Computed values

1. MgZr2Pt2 [P4/mbm], neutral Mg vacancy, 30-atom cell, from the pure elements: r2SCAN ΔEf 2.17 eV
2. HfZrCSb [P-3m1], C_i[0] defect, 32-atom cell, μi = μi(pure element): r2SCAN+SOC (remark: doubtful: it includes the strain energy of another functional's geometry) ΔEf 1.96 eV
3. layered perovskite Rb2NiF4, Vac_Ni[0] defect, 28-atom cell, μi = μi(pure element): HSE06 (remark: doubtful: it includes the strain energy of another functional's geometry) ΔEf 6.48 eV
4. Y4SnBi2 [I-42d], C_i[0] defect, 28-atom cell, μi = μi(pure element): HSE06 (remark: doubtful: it includes the strain energy of another functional's geometry) ΔEf 0.99 eV
5. RbLaTl2I6 [R3], La_Tl[0] defect (site 1 of 2), 30-atom cell, μi = μi(pure element): PBEsol ΔEf -0.11 eV
6. PrBi2O4I [P4/mmm], Vac_I[0] defect, 32-atom cell, μi = μi(pure element): r2SCAN ΔEf 2.56 eV
7. H3OBr, Vac_Br[0] defect in a sheet, 35-atom cell, μi = μi(pure element): PBEsol ΔEf 3.97 eV
8. BaCu2Si [R-3m], Si_Cu[0] defect, 32-atom cell, μi = μi(pure element): PBEsol ΔEf 0.00 eV
9. Y3Sc2 [R-3m], neutral Sc vacancy, 35-atom cell, Y-rich: SOGGA11 (remark: doubtful: it includes the strain energy of another functional's geometry) ΔEf 1.43 eV
10. CuZn2Al [I4/mmm], neutral Zn vacancy, 36-atom cell, from the pure elements: PBEsol ΔEf 0.51 eV
11. In6AlAs2Sb5 [Cm], neutral Sb-on-In antisite (site 5 of 6), 42-atom cell, from the pure elements: r2SCAN+D3(BJ) (remark: doubtful: it includes the strain energy of another functional's geometry) ΔEf 1.72 eV
12. SrAuF4 [I4/mcm], Vac_Sr[0] defect, 24-atom cell, μi = μi(pure element): vdW-DF3-opt1 (remark: doubtful: it includes the strain energy of another functional's geometry) ΔEf 8.84 eV
13. HfZrSe2Te2 [P-3m1], Vac_Zr[0] defect, 48-atom cell, μi = μi(pure element): PET-OMat-S (machine-learned potential) (remark: doubtful: it includes the strain energy of another functional's geometry) ΔEf 4.43 eV
14. TaNbAsP [P1], neutral P vacancy (site 1 of 2), 24-atom cell, from the pure elements: r2SCAN ΔEf 4.65 eV
15. Cs5CuBi2 [R-3m], Vac_Bi[0] defect, 32-atom cell, μi = μi(pure element): HSE06 (remark: doubtful: it includes the strain energy of another functional's geometry) ΔEf 3.06 eV
16. AgAl6 [I4/mmm], neutral Al vacancy (site 3 of 3), 35-atom cell, Ag-rich: LAK (remark: doubtful: it includes the strain energy of another functional's geometry) ΔEf 0.61 eV
17. In2AlAsSb2 [Pm], neutral In vacancy (site 2 of 4), 24-atom cell, from the pure elements: vdW-DF2 (remark: doubtful: it includes the strain energy of another functional's geometry) ΔEf 0.79 eV
18. HgZnTe2 [C222], neutral Te interstitial, 24-atom cell, from the pure elements: r2SCAN (remark: doubtful: the cell may not be fully relaxed) ΔEf 2.11 eV
19. CaAlAsO [P63mc], neutral Ar interstitial, 32-atom cell, from the pure elements: SevenNet-l3i5 (machine-learned potential) ΔEf 1.06 eV
20. Sr2Cu4GeP3 [P-4m2], neutral Sr vacancy, 40-atom cell, from the pure elements: r2SCAN+SOC (remark: doubtful: it includes the strain energy of another functional's geometry) ΔEf 3.82 eV
21. Y3Zn2Al3 [Cmcm], Al_Zn[0] defect, 48-atom cell, μi = μi(pure element): r2SCAN ΔEf -0.05 eV
22. PbSe3 [Pnma], Vac_Pb[0] defect, Pb-rich environment, 32 atoms per supercell: PBEsol ΔEf 1.68 eV
23. NiAgCu4Al2 [R3m], neutral Al-on-Ni antisite, 32-atom cell, from the pure elements: SevenNet-l3i5 (machine-learned potential) ΔEf -0.04 eV
24. Ti3Mo4RuN8 [Cm], Vac_N[0] defect (site 3 of 8), 32-atom cell, μi = μi(pure element): r2SCAN ΔEf 2.34 eV